DFT results

CoNiCuSn2 in P3m1, no. 156, on the lattice of CoNiCuAl2 by PET-OMat-S (machine-learned potential) (remark: without LO-TO splitting) => highest-frequency Γ mode without LO–TO splitting 363 cm-1
FeNi4 in Immm, no. 71, +3% biaxial strain in the (100) plane by GGA-PBEsol (remark: without LO-TO splitting) => highest-frequency Γ mode without LO–TO splitting 249 cm-1